formula & space group & case & method & result \\
\hline
Pb4O2SBr2 & C2/m & - & MACE-MPA-0 (machine-learned potential) & average volume per atom 26.6 Å^3/atom \\
Fe7Ga & I4/mmm & -1.5% biaxial strain in the (110) plane & MACE-MPA-0 (machine-learned potential) & softest optical mode frequency at q = 0 (negative if unstable) 146.6 cm^-1 \\
NbMo2Se2Te4 & P3m1 & at 4.5 GPa & r²SCAN+SOC & calculated band gap Eg 0.00 eV \\
Zn4GaSn & Pmmm & - & DFT-HSE06 & density of states N(E) averaged over approximately EF ± 0.2 eV 0.277 states/eV per atom \\